We ran PBEsol on HSE06 geometries on interstitial O in hexagonal La2O3 [P-3m1] (charge +1, spin 1/2, about Ci symmetry, nucleus: La with 7 O at 2.28 to 2.73 Å, 2.55 Å from the atom with the most spin, mean of 2 alike) (remark: this charge is never the stable one; the isotropic part lacks core polarization) and found that its isotropic part of the ¹³⁹La hyperfine tensor is 3.17 MHz and its axial component T of the ¹³⁹La A-tensor (A∥ = a_iso + 2T) is 23.6 MHz.